Compound	Symmetry	Method	Density of electronic states g(E) within roughly 0.4 eV on either side of the Fermi level [states/eV per atom]
V15W	Cmmm, orthorhombic	HSE	1.208